An indium-for-titanium substitution in AlB2-type TiB$_{2}$ (1 out of 8) was studied in rMS-RPBEl, where its mean density of states in a window of roughly ±0.4 eV centred on E$_{F}$ equals 0.154 states/eV per atom.